DFT results

TaTi3Si4 in Pmmm by DFT (PBEsol) → near-Fermi-level density of states (DOS, window half-width ≈ 0.4 eV) 0.587 states/eV per atom
ZrSSe in P3m1, 2D sheet, 3-layer by r2SCAN+D3(BJ) → theoretical band gap 0.92 eV; vs measured: ZrSSe (P-3m1): band gap 1.46 eV (single crystal, n-type, approximate)
WCrN2(110) surface in I4mm, 7.8 Å slab by DFT (PBE) (remark: doubtful) → average nearest-neighbor distance ⟨d_NN⟩ 1.930 Å, slab thickness between the outermost nuclei 6.321 Å, closest atom–atom distance 1.800 Å
NiAs-type SnCu(11-20) surface, 4.1 Å slab by MACE-MPA-0 (machine-learned potential) → specific surface energy 0.66 J/m²
Si2GeN4 in Fd-3m by DFT (PBE) → formation energy from the elements -0.66 eV/atom
SnSi4Ge5 in Cm, neutral Si vacancy (site 1 of 2), 30-atom cell by DFT (PBEsol) → theoretical gap between the highest occupied and lowest unoccupied levels 0.000 eV
LaOI in P4/nmm, 2D sheet, layer number N = 1 by HSE06@PBE → ionization potential 7.20 eV
TaSi3C4 in P3m1, neutral tantalum vacancy defect (Vac_Ta), 32-atom simulation cell by DFT (PBE) → average outward relaxation of the first-neighbor shell around the defect 0.069 Å, maximum host-atom displacement 0.181 Å
ordered BiSeI0.25Br0.75 in Pm by PET-OMAD-S (machine-learned potential) → Voigt–Reuss–Hill shear modulus 6.02 GPa, E_Hill 15.76 GPa, frequency of the highest optical mode at Γ in the computed cell 180.5 1/cm, Voigt-Reuss-Hill Poisson ratio ν_VRH 0.309, longitudinal wave velocity of the polycrystalline aggregate 1.784 km s⁻¹, S-wave velocity of the polycrystalline material 0.938 km s⁻¹
Cd3Se2S(010) surface in Cmc21, 7.4 Å slab by DFT (PBEsol) → theoretical band gap 1.41 eV
NiAl in R-3m, (10-10) surface, 5.5 Å film by MACE-MPA-0 (machine-learned potential) → specific surface energy 1.62 J/m²
W2MoS6 in Cm, 2D sheet, layer number N = 1 by PBE+D3(BJ) → theoretical band gap 1.84 eV
LiAlSi2O6 in C2/c by SevenNet-0 (machine-learned potential) → formation energy from the elements -2.81 eV/atom; vs measured: formation enthalpy -3055 kJ/mol (α-spodumene)
SnGeSi(100) surface in C2/m, H-capped slab of thickness 12.4 Å by HSEsol → ionization potential 4.80 eV
BiSbAs2O10 in P-1, neutral oxygen vacancy defect (Vac_O) (site 3 of 5), 28-atom simulation cell by PBE0@PBE → theoretical maximum bandgap in the neighbourhood of the Fermi energy 2.666 eV, theoretical gap between the highest occupied and lowest unoccupied levels 2.666 eV
TiSn2Se6 in C2/m, 2D sheet, 2-layer by DFT-LDA → work function 5.83 eV
ZrSeTe in P-6m2, Sb substituting for Te, 12.5% Sb by rev-vdW-DF2 → near-Fermi-level density of states (DOS, window half-width ≈ 0.4 eV) 0.598 states/eV per atom
TaWN2 in Pmm2 by DFT (PBE) → near-Fermi-level density of states (DOS, window half-width ≈ 0.4 eV) 0.388 states/eV per atom
ordered Ge0.875Si0.125 in Pmn21, neutral germanium vacancy defect (Vac_Ge) (site 2 of 7), Ge-rich limit, 32-atom supercell by DFT (PBEsol) (remark: doubtful) → formation enthalpy 2.59 eV
In2GaAl3As6(100) surface in C2/m, 13.6 Å slab by DFT-LDA → near-Fermi-level density of states (DOS, window half-width ≈ 0.2 eV) 0.304 states/eV per atom
ordered CuIn0.5Al0.5O2(11-20) surface in P-3m1, 4.6 Å slab by DFT (PBEsol) → specific surface energy 1.03 J/m²
ordered In0.5Ga0.5N(11-20) surface in P3m1, 10.1 Å slab by HSE06@PBE → electron affinity (EA) 4.43 eV
ordered SnSi1.5Ge0.5C2 in Cm by rSCAN (remark: doubtful) → near-Fermi-level density of states (DOS, window half-width ≈ 0.4 eV) 0.171 states/eV per atom
ordered Zn0.5Cd0.5CO3 in R-3, gallium at the carbon position (Ga_C), with 25% gallium by r2SCAN meta-GGA → theoretical maximum bandgap in the neighbourhood of the Fermi energy 2.960 eV, theoretical gap between the highest occupied and lowest unoccupied levels 0.000 eV
W2C in P-31m, phosphorus at the carbon position (P_C) (site 1 of 2), substituted fraction x = 1/9 by DFT (PBE) → substitution energy E_sub 2.72 eV
ordered WS0.5Se1.5 in Pmn21, 2D sheet, 2-layer by HSE06@PBE (remark: doubtful) → electron affinity (EA) 3.73 eV
hexagonal GeSb4Te7 in P-3m1, neutral Ge-on-Sb antisite (site 1 of 2), 36-atom cell, from the pure elements by AM05 (remark: doubtful: it includes the strain energy of another functional's geometry) → formation enthalpy 0.37 eV
phenacite-type Ge3N4, neutral nitrogen vacancy defect (Vac_N) (site 2 of 2), 28-atom simulation cell by DFT (PBEsol) (remark: doubtful) → net spin magnetisation per cell 0.397 μ_B, largest atomic spin magnetic moment 0.046 μ_B
fluorite-type PtSn2(111) surface, 11.3 Å slab by DFT-LDA → specific surface energy 0.70 J/m²
ordered Ga0.25Al0.75P0.25Sb0.75(010) surface in Cm, 10.6 Å slab by DFT (PBEsol) → average nearest-neighbor distance ⟨d_NN⟩ 2.502 Å, slab thickness between the outermost nuclei 9.272 Å, closest atom–atom distance 2.326 Å
MoFe2Al in I4/mmm, neutral Al vacancy, 32-atom cell by DFT (PBEsol) → near-Fermi-level density of states (DOS, window half-width ≈ 0.4 eV) 0.681 states/eV per atom, net spin magnetisation per cell 0.001 μ_B, largest atomic spin magnetic moment 0.891 μ_B
Zr2NbN3(10-10) surface in P-3m1, 5.5 Å slab by DFT (PBEsol) → near-Fermi-level density of states (DOS, window half-width ≈ 0.2 eV) 0.659 states/eV per atom